Compound, Space group, System, Functional, Electronic density of states near the Fermi level (within about 0.4 eV) [states/eV per atom]
Al9CoMoNb, P312, "gallium substitutional on aluminum (site 3 of 4), on 1 of 27 sublattice sites", PBEsol, 0.666
4Ha-tantalum diselenide, -, "cadmium substitutional on tantalum (site 3 of 3), on 1 of 12 sublattice sites", HSE06+D3(BJ), 0.482
Au4Ti, C2/m, "tin substitutional on gold, on 1 of 24 sublattice sites", r2SCAN+SOC, 0.661
Nb3S4, P63/m, -, WC, 0.402